First-principles data

Crystal; Space group; System; Theory; Result
Ag2GeTe2Se; #9; temperature: 300; Boltzmann equation in r2SCAN; average relative linewidth ⟨Γ/ω⟩ at 300 K from the r2SCAN phonon Boltzmann equation 10.25 %
CaGd2Te4; C2/m; temperature: 300; Boltzmann equation in r2SCAN+rVV10; "average relative linewidth ⟨Γ/ω⟩ at 300 K from the r2SCAN phonon Boltzmann equation 1.20 %; relative coherence contribution to the lattice thermal conductivity at 300 K (BTE, r2SCAN) 2.00 %"